Computed values

cubic YTaAl4 (F-43m) by HSE (remark: doubtful: it includes the strain energy of another functional's geometry) -> energy of formation -0.37 eV/atom
tetragonal PdIn2 (P4/mmm) by SevenNet-l3i5 (machine-learned potential) -> energy of formation -0.36 eV/atom